Simulation summary

1. orthorhombic ordered LaP0.2As0.8 [Immm, No. 71], (010) surface plane, t_film = 9.1 Å: PBEsol density of states N(E) averaged over approximately E_F ± 0.2 eV 0.050 states/eV per atom
2. tetragonal CaIn2Ga2 [I4/mmm, No. 139]: HISS density of states N(E) averaged over approximately E_F ± 0.2 eV 0.206 states/eV per atom